r2SCAN + one-dimensional multiphonon theory with HSE06 coupling gives hydrogen at an interstitial site in c-Si (total magnetic moment 0 μB for q = +1 and 1 μB for q = 0) (remark: one charge is never the lowest (negative U); from an extrapolated curve; other routes probably dominate; such values missed their lab check badly, and real capture can be far faster) an electron trapping cross-section at 300 K, direct multiphonon mechanism, trap charge +1 before capture of 1.5e-14 cm².